Computed values

When Li replacing C in beta-CSi (charge state +1, 2 unpaired electrons, off-site Li resembling a vacancy-interstitial pair, free-carrier scattering neglected, defect concentration 1 × 10²⁰ cm⁻³) is calculated with HSE06 (partly with r2SCAN force constants) + T-matrix and Boltzmann transport (remark: the same calculation in r2SCAN missed its lab check on dopants that give free carriers; the defect's scattering is probably a little low; leaves out scattering by the defect's spin or reorientation; may not be converged in the phonon mesh; from a small supercell, whose images affect the defect strongly; rough, as a distortion around the defect is nearly unstable), the κL (300 K, defect IFC perturbation only) is 88.8 W/(m K).
When Ir replacing In in GaInO4Zn (#160) (ordered structure, neutral defects, concentration 1 × 10²⁰ cm⁻³, directionally averaged) is calculated with HSE06 (partly with r2SCAN force constants) + T-matrix and Boltzmann transport (remark: the same calculation in r2SCAN missed its lab check; the real, disordered material conducts heat much less well), the LTC at room temperature with the defect modelled solely by its mass difference ΔM is 22.3 W/(m K) and the κL (300 K, defect IFC perturbation only) is 23.5 W/(m K).
When an As interstitial defect in monoclinic Ga2O3 (defect charge +5, conc. 1E20 cm-3, w/o free-carrier scattering, directional avg.) is calculated with r2SCAN + T-matrix and Boltzmann transport (remark: this method missed its lab check on dopants that give free carriers; the defect's scattering is probably a little low), the LTC at room temperature with the defect modelled as massless and altering only the interatomic force constants is 11.6 W/(m K).
When C on O's site in α-Al2O3 (R-3c) (neutral, 2 unpaired electrons, averaged over directions) is calculated with r2SCAN + T-matrix and Boltzmann transport (remark: this method missed its lab check; leaves out scattering by the defect's spin or reorientation), the κph (T = 300 K, n_def = 1 × 10¹⁷ cm⁻³) is 39.5 W/(m K), the lattice thermal conductivity κL (300 K, 1e18 defects/cm³) is 39.5 W/(m K), the lattice thermal conductivity κl (300 K, 1e19 defects/cm³) is 39.2 W/(m K), the lattice contribution to the thermal conductivity at room temperature with 1 × 10²⁰ defects per cm³ is 37.0 W/(m K) and the 300 K lattice thermal conductivity at a defect density of 1E21 cm-3 is 27.6 W/(m K).